DFT results

formula  space group  system  functional  remark  A_iso(⁵³Cr) [MHz]  anisotropic hyperfine constant b of ⁵³Cr (A∥ = a + 2b) [MHz]
MgO (magnesia)  -  chromium replacing magnesium, charge +2, spin 1, about C2h symmetry, nucleus: Cr with 6 O at 1.92 to 1.99 Å, part of the defect and with the most spin  HSE06  transition-metal guests' couplings missed their lab check; the orbital term is left out, and may be large  28.7  -13.5
rutile (titania)  -  chromium replacing titanium, charge -1, spin 3/2, about D2h symmetry, nucleus: Cr with 6 O at 1.98 to 2.00 Å, part of the defect and with the most spin  HSE06  transition-metal guests' couplings missed their lab check; the orbital term is left out, and may be large  30.6  0.92
3C-SiC  F-43m  Cr on Si's site, 3C polytype, charge 0, spin 1, about Td symmetry, nucleus: Cr with 4 C at 1.95 Å, part of the defect and with the most spin  HSE06  transition-metal guests' couplings missed their lab check; the orbital term is left out, and may be large  16.4  0.00
α-Al2O3  R-3c  Cr on Al's site, charge -2, spin 5/2, about C3 symmetry, nucleus: Cr with 3 O at 2.01 Å, part of the defect and with the most spin  HSE06  transition-metal guests' couplings missed their lab check; the orbital term is left out, and may be large  15.4  1.11
rutile stannic oxide  #136  chromium replacing tin, charge +1, spin 1/2, about D2h symmetry, nucleus: Cr with 6 O at 1.89 to 1.90 Å, part of the defect and with the most spin  PBEsol on HSE06 geometries  transition-metal guests' couplings missed their lab check; the ground state is unsure; the orbital term is left out, and may be large  27.2  24.0
tetragonal STO  #140  chromium replacing titanium, charge +1, spin 1/2, about C1 symmetry, nucleus: Cr with 6 O at 1.75 to 2.11 Å, part of the defect and with the most spin  HSE06  transition-metal guests' couplings missed their lab check; some of the distortion may be the host's own; the orbital term is left out, and may be large  28.3  26.3